DFT results

Pca2_1 ZrO₂ (111) slab in vacuum (6 cation layers), polar axis ∥ c, per 1×2 cell of 92 Å²: 2 OH⁻ on the positive face, 2 H⁺ on the negative face, 2 La-for-Zr substitutions, 1 O vacancy, with La in the surface cation layer at the positive end of the polarization
functional: one-shot HSE06 on r2SCAN+rVV10 orbitals and geometries
remark: the same calculation in r2SCAN+rVV10 missed its lab check
segregation energy from the film's middle (negative if favorable): -2.143 eV per La